Simulation summary

GeSiCSn (Cc), at 2.5 GPa; HSE06; volume per atom 17.4 A^3/atom